When Al2CO (R-3m, rhombohedral) is calculated with PBEsol, the lowest optical phonon at the zone centre (negative if imaginary) is 146.4 cm⁻¹.